Simulation summary

isolated V adatom on Rh(110) | DFT-PBEsol (remark: functionals disagree on its spin) | d_min(adatom–Rh) at the saddle point of the lowest-energy hopping path 2.22 Å | adatom height at the transition state of the easiest hop, relative to the clean surface's outermost atom 0.91 Å | QTAIM (Bader) charge at the saddle point of the lowest-barrier hop 0.97 e | unsigned Hirshfeld spin moment of the adatom in the transition state for the easiest hop 0.00 Bohr magnetons